Simulation summary

Task: estimate the LDA result for C<sub>4</sub>Mo<sub>2</sub>SiTi (No. 156).
Answer: theoretical bandgap energy 0.00 eV

Q: What does rev-vdW-DF2 give for a neutral native Se interstitial in NaSe<sub>8</sub>Ti<sub>5</sub> (No. 12) (28-atom cell, from the pure elements) (remark: doubtful: it includes the strain energy of another functional's geometry)?
A: The E<sub>f</sub> is 0.95 eV.

Q: What does r2SCAN+D3(BJ)-ATM give for a (001)-oriented surface of AgCu<sub>4</sub> (No. 12) (8.2 Å film)?
A: The surface energy is 2.00 J/m^2.

Task: estimate the optB86b-vdW result for Mg6IrZn (I4/mmm).
Answer: density of states within about 0.4 eV of the Fermi energy 0.321 states/eV per atom

Task: estimate the HSEsol result for La2AuZnSi2 (P-6m2).
Answer: theoretical bandgap energy 0.00 eV

Task: estimate the rMS-RPBEl result for a (110)-oriented surface of Al<sub>2</sub>CS (No. 122) (8.9 Å film) (remark: doubtful: it includes the strain energy of another functional's geometry).
Answer: surface energy 1.46 J/m^2

Q: What does HSE06 give for S-site Cl (3-fold site) in a sheet of zirconium trisulfide (8.33% Cl) (remark: doubtful: the k-mesh, or the interpolation on it, may be too coarse)?
A: The work function is 5.87 eV.

Task: estimate the DD-PBE0 result for monoclinic tungsten(VI) oxide (No. 14).
Answer: theoretical largest E<sub>g</sub> near the Fermi energy 2.914 eV and theoretical E<sub>gap</sub> (HOMO-LUMO) 2.914 eV
Measurements on it find a band gap of 2.62 eV.

Task: estimate the PET-OMat-S (machine-learned potential) result for Mg3Lu4Co2 (P2/m).
Answer: θ<sub>D</sub>^el 218.2 K

Q: What does PBEsol give for a neutral Li interstitial defect in AsBiCd<sub>2</sub>O<sub>6</sub> (No. 36) (40-atom cell)?
A: The theoretical largest E<sub>g</sub> near the Fermi energy is 2.120 eV and the theoretical E<sub>gap</sub> (HOMO-LUMO) is 0.000 eV.

Task: estimate the PBEsol+D3(BJ) result for Bi substituting for Te (next to 1 Au and 2 Ga) in AuGa5Te8 (P-42m) (3.12% Bi).
Answer: theoretical E<sub>gap</sub> (HOMO-LUMO) 0.000 eV

Task: estimate the PBEsol result for a neutral B interstitial defect in AsLaNiRhSn (No. 129) (30-atom cell).
Answer: density of states within about 0.4 eV of the Fermi energy 0.586 states/eV per atom

Q: What does LDA give for the (110) surface of MgIrAgIn (F-43m) (9.1 Å film)?
A: The density of states within about 0.2 eV of the Fermi energy is 0.395 states/eV per atom.

Q: What does r²SCAN give for a (11-20)-oriented surface of CoIr<sub>2</sub>Zn (No. 160) (5.4 Å film) (remark: doubtful)?
A: The work function is 4.72 eV.

Task: estimate the r2SCAN+SOC result for a neutral Ir vacancy (next to 12 Ir) in ZrIr7 (Fm-3m) (32-atom cell, Ir-rich) (remark: doubtful).
Answer: E<sub>f</sub> 2.55 eV

Q: What does PET-OMat-S (machine-learned potential) give for the (010) surface of InAl2N3 (Cc) (14.6 Å film)?
A: The surface energy is 1.82 J/m^2.